DFT results

Compound & Space group & Case & Method & Remark & Result \\
\hline
Sn2GeSi9 & P3m1 & neutral Sn vacancy (next to 3 Ge and 1 Si), 48-atom cell & DFT-LDA & - & density of states within about 0.4 eV of the Fermi energy 0.177 states/eV per atom \\
trigonal Sn₂ScBa₃O₉ & P3̄m1, #164 & germanium substitutional on tin (GeSn), on 1 of 6 sublattice sites & r²SCAN & - & density of states within about 0.4 eV of the Fermi energy 0.591 states/eV per atom \\
trigonal Ru₂BaO₆ & P3̄1m, #162 & chlorine substitutional on oxygen (ClO), 5.56% Cl-doped & mTASK & doubtful: the average over energy may be far from the value at the Fermi level itself, and can even change the other way & density of states within about 0.4 eV of the Fermi energy 0.530 states/eV per atom \\
tetragonal Al₂ZnW & I4/mmm, #139 & gallium substitutional on aluminum (GaAl), on 1 of 18 sublattice sites & GGA-PBEsol & - & density of states within about 0.4 eV of the Fermi energy 0.106 states/eV per atom \\
cubic Al₂CoRh & Fm3̄m, #225 & gallium substitutional on cobalt (GaCo), on 1 of 8 sublattice sites & GGA-PBEsol & - & density of states within about 0.4 eV of the Fermi energy 0.482 states/eV per atom \\
tetragonal BiTi₇ & I4/mmm, #139 & neutral missing titanium atom (VTi) (next to 2 Bi and 10 Ti), 32-atom supercell & GGA-PBEsol & - & density of states within about 0.4 eV of the Fermi energy 1.371 states/eV per atom \\
trigonal NiAl₈MoTiTa & P3m1, #156 & - & GGA-PBEsol & - & density of states within about 0.4 eV of the Fermi energy 0.424 states/eV per atom; E_mix (ref. Ta₂MoAl₈Ni and Ti₂MoAl₈Ni, both P3m1) -6.407 meV per atom \\
tetragonal AlMg₃Sr₄ & P4/mmm, #123 & neutral missing magnesium atom (VMg) (8-fold site), 32-atom supercell & HSEsol & - & density of states within about 0.4 eV of the Fermi energy 0.643 states/eV per atom \\
orthorhombic Mn₂CrC & Cmcm, #63 & neutral missing carbon atom (VC), 24-atom supercell & mTASK & - & density of states within about 0.4 eV of the Fermi energy 0.847 states/eV per atom \\
cubic Cu₄AuZr & F4̄3m, #216 & neutral gold-on-copper antisite defect (AuCu), 24-atom supercell & DFT-LDA & - & density of states within about 0.4 eV of the Fermi energy 0.442 states/eV per atom \\
A15 IrMo₃ & - & magnesium substitutional on iridium (MgIr), on 1 of 8 sublattice sites & BEEF-vdW & - & density of states within about 0.4 eV of the Fermi energy 1.064 states/eV per atom \\
monoclinic Ni₄Co₅Ru & Pm, #6 & - & r²SCAN+rVV10 & - & density of states within about 0.4 eV of the Fermi energy 0.742 states/eV per atom; DOS spin polarization near EF -51.36 %; maximum spin magnetic moment on a single atom 1.995 μB \\
Pd6SnSb2 & P-62m & - & v2-sregTM & doubtful & density of states within about 0.4 eV of the Fermi energy 0.378 states/eV per atom \\
monoclinic Al₄PtCo₂ & C2/m, #12 & - & r²SCAN & - & density of states within about 0.4 eV of the Fermi energy 0.403 states/eV per atom \\
Hf2SiAsTe2 & - & neutral Si vacancy in a sheet, 54-atom cell & GGA-PBEsol & doubtful & density of states within about 0.4 eV of the Fermi energy 0.242 states/eV per atom \\
tetragonal Sn₃In₅Au₄ & I4̄2m, #121 & mercury substitutional on indium (HgIn) (site 3 of 3), 20% Hg-doped & HISS & - & density of states within about 0.4 eV of the Fermi energy 0.265 states/eV per atom \\
monoclinic SnHgCu₂S₃Te & Cm, #8 & - & r²SCAN & - & density of states within about 0.4 eV of the Fermi energy 0.128 states/eV per atom \\
trigonal W₃TaS₂Se₆ & P3m1, #156 & neutral missing selenium atom (VSe) (site 2 of 6), 36-atom supercell & r²SCAN+D3(BJ) & doubtful: the average over energy may be far from the value at the Fermi level itself, and can even change the other way & density of states within about 0.4 eV of the Fermi energy 0.211 states/eV per atom \\
tetragonal Cu₉Pd₂Rh & P4/mmm, #123 & - & WC & - & density of states within about 0.4 eV of the Fermi energy 0.583 states/eV per atom \\
Sr4Ga3Ge & Pmm2 & neutral Ga vacancy (site 2 of 3), 32-atom cell & r²SCAN & - & density of states within about 0.4 eV of the Fermi energy 0.656 states/eV per atom \\
orthorhombic RhTi₂ & Cmcm, #63 & neutral missing titanium atom (VTi) (next to 6 Rh and 8 Ti), 36-atom supercell & BEEF-vdW & - & density of states within about 0.4 eV of the Fermi energy 0.965 states/eV per atom \\
tetragonal Co₇Rh₂NbTa₂ & P4mm, #99 & neutral missing niobium atom (VNb), 48-atom supercell & r²SCAN & - & density of states within about 0.4 eV of the Fermi energy 0.982 states/eV per atom \\
LaCoGeN & P4/nmm & neutral Co vacancy, 32-atom cell & GGA-PBEsol & - & density of states within about 0.4 eV of the Fermi energy 0.532 states/eV per atom \\
tetragonal Bi₂AgPd₉ & P4/mmm, #123 & - & GGA-PBEsol & - & density of states within about 0.4 eV of the Fermi energy 0.648 states/eV per atom \\
tetragonal Mg₄BaGe₂Si & P4/mmm, #123 & neutral interstitial germanium (Geᵢ), 32-atom supercell & AM05 & - & density of states within about 0.4 eV of the Fermi energy 0.239 states/eV per atom \\
Pd8Al & I4/mmm & - & GGA-PBEsol & - & density of states within about 0.4 eV of the Fermi energy 1.023 states/eV per atom \\
cubic AmO₂ & Fm3̄m, #225 & phosphorus substitutional on oxygen (PO), on 1 of 16 sublattice sites & GGA-PBEsol & doubtful & density of states within about 0.4 eV of the Fermi energy 0.905 states/eV per atom; DOS spin polarization near EF 98.07 % \\
LuCuAs2 & P4/nmm & Co substituting for Cu, 1 in 8 & r²SCAN+rVV10 & - & density of states within about 0.4 eV of the Fermi energy 0.249 states/eV per atom; DOS spin polarization near EF -12.81 %; total spin moment per cell 2.284 μB; maximum spin magnetic moment on a single atom 1.874 μB \\
orthorhombic Hf₄CN & Cmmm, #65 & - & r²SCAN & - & density of states within about 0.4 eV of the Fermi energy 0.426 states/eV per atom \\
trigonal CuZr₆Te₂ & P31m, #157 & sulfur substitutional on tellurium (STe), on 1 of 12 sublattice sites & HSE & - & density of states within about 0.4 eV of the Fermi energy 0.461 states/eV per atom \\
orthorhombic GaAu₃Sr₂ & Pmm2, #25 & - & r²SCAN+SOC & - & density of states within about 0.4 eV of the Fermi energy 0.496 states/eV per atom \\
Pt & - & iridium at a substitutional site (IrPt), on 1 of 27 sublattice sites & HSE & - & density of states within about 0.4 eV of the Fermi energy 1.208 states/eV per atom \\